| formula | symmetry | case | theory | workfunction [eV] |
|---|---|---|---|---|
| L10 TiGa | P4/mmm | (211) surface | DFT-r2SCAN | 4.07 |
| tetragonal SrPdGe3(110) surface | I4mm, #107 | - | DFT-r2SCAN | 3.88 |
| Ni2HfGa | Fm-3m | (111) surface, no spin | DFT-r2SCAN | 4.87 |
| antiperovskite Ce3AlN(221) surface | - | - | DFT-r2SCAN | 2.90 |
| cubic Cr3Ir(100) surface | Pm-3n, #223 | - | DFT-r2SCAN | 4.31 |
| triclinic Sc3Ni2(10-1) surface | P-1, #2 | spin-paired calculation | DFT-r2SCAN | 3.09 |
| rhombohedral Th2C(0001) surface | R-3m, #166 | - | vdW-DF3-opt2 | 3.67 |
| Mn3Pd5Sn2 | R-3m | (01-18) surface | DFT-r2SCAN | 4.08 |
| HfWRe | Imma | (211) surface | DFT-r2SCAN | 4.12 |
| Nb4CoSi | P4/mcc | (310) surface, no spin | DFT-r2SCAN | 4.06 |
| CoCuSb2 | P-3m1 | (01-12) surface | DFT-r2SCAN | 4.71 |
| tetragonal La2Cu2In(211) surface | P4/mbm, #127 | - | DFT-r2SCAN | 3.20 |
| monoclinic Ba3CuGa2(111) surface | C2/c, #15 | - | DFT-PBEsol | 1.95 |
| YZr3O | Pm-3m | (221) surface | DFT-r2SCAN | 3.44 |
| Li2Ag6Al | P42/mnm | (310) surface | DFT-r2SCAN | 3.71 |
| tetragonal BiSc2O2(101) surface | I4/mmm, #139 | - | DFT-PBEsol | 4.01 |